Within r²SCAN, S substituting for Si at the coincidence interface of tetragonal WSi2(110) with Si-terminated 3C-SiC(111) (most stable site, one solute atom per 0.71 nm², matched at 4:9 surface cells, rotated by 0.2°, SiC strained by -1.7% and -2.5%) (remark: an idealized interface, with no sites tried inside the SiC) is found to have a nearest Si neighbor distance of the S solute of 2.20 Å, a nearest W neighbor distance of the S solute of 2.59 Å, a net Bader charge of the S solute of -1.12 e and a S solute Voronoi volume of 15.6 Å^3. Within r²SCAN, substitutional S on Mo sites at the (114)[1-10] symmetric tilt grain boundary of C11b-MoSi2 (preferred segregation site, areal solute density 1/0.81 nm⁻²) is found to have a nearest Si neighbor distance of the S solute of 2.09 Å, a nearest Mo neighbor distance of the S solute of 2.46 Å, a net Bader charge of the S solute of -1.28 e and a S solute Voronoi volume of 15.8 Å^3. S substituting for Co at the coincidence interface of Si-terminated CoSi2(111) with two sheets of graphene (most stable site, one solute atom per 1.10 nm², matched at 3:7 surface cells, rotated by 10.9°, graphene strained by 0.1% and 0.1%) was studied in r2SCAN+rVV10 (remark: an idealized interface, with no sites tried inside the graphene), where its nearest Si neighbor distance of the S solute equals 2.30 Å, its nearest C neighbor distance of the S solute equals 2.93 Å, its net Bader charge of the S solute equals -1.29 e and its S solute Voronoi volume equals 18.5 Å^3. Within r²SCAN, S substituting for Mo at the metastable form of the coincidence interface of tetragonal MoSi2(110) with O-terminated α-quartz SiO2(0001) (most stable site, one solute atom per 1.59 nm², matched at 9:7 surface cells, rotated by 19°, SiO2 strained by 4.4% and 4%) (remark: an idealized interface, with no sites tried inside the SiO2; the partner has distorted; the clean interface may be only metastable; the host has moments that may be an artifact) is found to have a nearest Si neighbor distance of the S solute of 2.12 Å, a nearest Mo neighbor distance of the S solute of 2.63 Å, a net Bader charge of the S solute of -1.20 e and a S solute Voronoi volume of 20.4 Å^3.